DFT results

With PET-MAD-S 1.6 (machine-learned potential), we obtain for LiCaAlP2 (Pmmm) a volume per atom of 23.7 Å^3/atom.